Computed values

tungsten cobalt boride (W$_{2}$CoB$_{2}$) in P4/mbm, (201) surface, spin-restricted / r2SCAN meta-GGA / E$_{vac}$ − E$_{F}$ 4.86 eV
PrZn$_{3}$ intermetallic in Pnma, (211) surface / r2SCAN meta-GGA / E$_{vac}$ − E$_{F}$ 3.55 eV
V3Mn4C5 in P-3m1, (01-11) surface / r2SCAN meta-GGA / E$_{vac}$ − E$_{F}$ 4.03 eV
Mn$_{3}$Cu$_{2}$ intermetallic in I4/mmm, (103) surface / r2SCAN meta-GGA / E$_{vac}$ − E$_{F}$ 3.85 eV